DFT results

At the r2SCAN level, Pt-site Ag (Ag$_{\mathrm{Pt}}$) in Pt$_3$In$_2$ (space group P6$_3$/mmc) (1 in 24) shows an electronic density of states near the Fermi level (within about 0.4 eV) of 0.215 states/eV per atom.
According to HSEsol, the (010) surface of CaMnF$_6$ (space group C2/m) (8.6 Å film) has an electron affinity (EA) of 6.01 eV.
According to HSE06, Re substituting for W in Ta3W2 (space group I4/mmm) (1 in 10) has a substitution energy E$_{sub}$ of -1.19 eV.
At the PBEsol level, a neutral Bi-on-Te antisite in La3Bi2Te (space group P-3m1) (24-atom cell, from the pure elements) shows a formation energy of 1.04 eV.